crystal & space group & system & theory & density of states within about 0.4 eV of the Fermi level [states/eV per atom] \\
\hline
BaMg4Si3 & P4/mmm & neutral Ba vacancy, 32-atom cell & vdW-DF & 0.214 \\
TiNbCo4 & F-43m & - & LDA & 1.400 \\